{"compound": "C11H12ClFN2O2", "space_group": "P-1", "method": "r2SCAN+rVV10", "enthalpy of formation [eV atom⁻¹]": -0.33}